Calculated properties

Os2PO5 [I41/amd] by r2SCAN meta-GGA → energy of formation -1.06 eV/atom
RuAuNi4Si6 [Pmm2] by SevenNet-l3i5 (machine-learned potential) → energy of formation -0.32 eV/atom
ordered Hf1.5Ti0.5Ru [Amm2] by HSE06 hybrid DFT (remark: doubtful: it includes the strain energy of another functional's geometry) → energy of formation -0.59 eV/atom
MgSn2Zn3O6 [P4mm] by PBEsol+D3(BJ) (remark: doubtful: it includes the strain energy of another functional's geometry) → energy of formation -1.33 eV/atom
Zr4CN3 [Cmmm] by revTPSS (remark: doubtful: it includes the strain energy of another functional's geometry) → energy of formation -1.70 eV/atom
SrPdSn4 [Cmcm] by r2SCAN meta-GGA → energy of formation -0.43 eV/atom
Co4PdAl5 [P4/mmm] by DFT-LDA (remark: doubtful: it includes the strain energy of another functional's geometry) → energy of formation -0.71 eV/atom
Zr4Ga2S [C2/m] by DFT-LDA (remark: doubtful: it includes the strain energy of another functional's geometry) → energy of formation -1.00 eV/atom
La2TiN2Te2 [I4/mmm] by r2SCAN meta-GGA → energy of formation -1.77 eV/atom
Ga3AlBAs5 [R3m] by r2SCAN meta-GGA → energy of formation -0.29 eV/atom
CdHg3BeSe5 [Imm2] by PET-MAD-S 1.6 (machine-learned potential) → energy of formation -0.45 eV/atom
OsP6O12 [R-3] by rev-vdW-DF2 → energy of formation -1.52 eV/atom
Pb2ZnGe2O7 [P-421m] by DFT (PBEsol) → energy of formation -1.50 eV/atom
SrPb3Ti4O12 [Amm2] by MACE-MPA-0+D3(BJ) (machine-learned potential) → energy of formation -2.74 eV/atom
Hf7Co6 [R-3m] by MACE-MPA-0 (machine-learned potential) → energy of formation -0.30 eV/atom
Hf2FeSi [I-4m2] by MACE-MPA-0 (machine-learned potential) → energy of formation -0.57 eV/atom
ordered Mg0.25Hg0.75S [P-43m] by r2SCAN meta-GGA → energy of formation -0.58 eV/atom
AgCeCu2 [P63/mmc] by DFT (PBEsol) → energy of formation -0.04 eV/atom
Y2ZrC3 [P-3m1] by HSE06 hybrid DFT (remark: doubtful: it includes the strain energy of another functional's geometry) → energy of formation -0.29 eV/atom
SrCuGe [P63/mmc] by HSE06 hybrid DFT → energy of formation -0.41 eV/atom
PdTi7Ge4 [P-3m1] by HSE06 hybrid DFT (remark: doubtful: it includes the strain energy of another functional's geometry) → energy of formation -0.60 eV/atom
MgPd5Cu2 [I4/mmm] by r²SCAN+rVV10 → energy of formation -0.28 eV/atom
HfTaSnS6 [P3m1] by MS2 (remark: doubtful: it includes the strain energy of another functional's geometry) → energy of formation -1.03 eV/atom
Sr2MgAsPO8 [R3m] by MACE-MPA-0 (machine-learned potential) → energy of formation -2.52 eV/atom
PbSi6CGe6 [R3m] by MACE-MPA-0 (machine-learned potential) → energy of formation 0.27 eV/atom
CaNiSi2 [Cmcm] by DFT-LDA → energy of formation -0.70 eV/atom
Cd4HgSTe4 [R3m] by r2SCAN meta-GGA → energy of formation -0.51 eV/atom
InCdGaF6 [P312] by r2SCAN meta-GGA → energy of formation -2.49 eV/atom
YMo4Cu3O12 [Im-3] by optB88-vdW (remark: doubtful: it includes the strain energy of another functional's geometry) → energy of formation -1.97 eV/atom
Ta3Cr2Mo4 [P-3m1] by MACE-MPA-0 (machine-learned potential) → energy of formation 0.00 eV/atom
Sc4Co3 [R-3m] by r2SCAN meta-GGA → energy of formation -0.16 eV/atom
δ3-MoN by r2SCAN meta-GGA → energy of formation -0.51 eV/atom; vs experiment: MoN (phase not stated): formation enthalpy = -70 kJ/mol